## cassiterite (stannic oxide), Na incorporated on the Sn sublattice (NaSn), Na doping level: 6.25%
Hartree-Fock results
remark: doubtful: the cell isn't fully relaxed
cell spin magnetic moment: 3 Bohr magnetons
highest spin moment of any atom: 0.761 Bohr magnetons

## HfGe2SiO8 in Pm, Ag substituting for Si, 1 in 4
mTASK results
cell spin magnetic moment: 1 Bohr magnetons
highest spin moment of any atom: 0.262 Bohr magnetons

## Al6BP7 in R3m, neutral P self-interstitial (P_i), 42-atom host supercell
DSH results
remark: doubtful
cell spin magnetic moment: 0.500 Bohr magnetons
highest spin moment of any atom: 0.111 Bohr magnetons

## stishovite (silicon dioxide), Li incorporated on the Si sublattice (LiSi), 1 of 8 replaced
SCAN+rVV10 results
remark: doubtful: the moment doesn't fit the electron count, so bands are partly filled on this k-mesh
cell spin magnetic moment: 2.87 Bohr magnetons
highest spin moment of any atom: 0.304 Bohr magnetons

## La2BiSbTe2 in P-4m2, neutral antisite Bi on the Te sublattice (BiTe), 24-atom host supercell
DFT-LDA results
remark: doubtful
cell spin magnetic moment: 0.407 Bohr magnetons
highest spin moment of any atom: 0.231 Bohr magnetons

## InGa5P6 in Pmm2, neutral missing P atom (VP) (site 1 of 4), 24-atom host supercell
TM results
remark: doubtful: the moment doesn't fit the electron count, so bands are partly filled on this k-mesh
cell spin magnetic moment: 0.877 Bohr magnetons
highest spin moment of any atom: 0.103 Bohr magnetons

## MgCdZnS3 in Cm, neutral H interstitial (H_i), 36-atom host supercell
GGA-PBEsol results
remark: doubtful: the moment doesn't fit the electron count, so bands are partly filled on this k-mesh
cell spin magnetic moment: 0.889 Bohr magnetons
highest spin moment of any atom: 0.117 Bohr magnetons

## cesium magnesium iodide (CsMgI3) in P63/mmc, S incorporated on the I sublattice (SI), 1 of 18 replaced
GGA-PBEsol results
cell spin magnetic moment: 0.999 Bohr magnetons
highest spin moment of any atom: 0.401 Bohr magnetons